r²SCAN with spin–orbit coupling run on K3Mg2Br7 (Cmmm, no. 65) finished: valence-band spin-splitting energy = 0.00 meV, valence-band spin-splitting strength αv = 0.00 eV Å, magnitude of the conduction-band spin splitting = 0.00 meV, spin-splitting coefficient αCB = 0.00 eV Å
r²SCAN with spin–orbit coupling run on NbP4S10Cl5 (P-1, no. 2) finished: valence-band spin-splitting energy = 0.00 meV, valence-band spin-splitting strength αv = 0.00 eV Å, magnitude of the conduction-band spin splitting = 0.00 meV, spin-splitting coefficient αCB = 0.00 eV Å
r²SCAN with spin–orbit coupling run on Fr2TlYBr6 (Fm-3m, no. 225) finished: valence-band spin-splitting energy = 0.00 meV, valence-band spin-splitting strength αv = 0.00 eV Å, magnitude of the conduction-band spin splitting = 0.00 meV, spin-splitting coefficient αCB = 0.00 eV Å
r²SCAN with spin–orbit coupling run on VSbO4 (Pnna, no. 52) finished: valence-band spin-splitting energy = 0.00 meV, valence-band spin-splitting strength αv = 0.00 eV Å, magnitude of the conduction-band spin splitting = 0.00 meV, spin-splitting coefficient αCB = 0.00 eV Å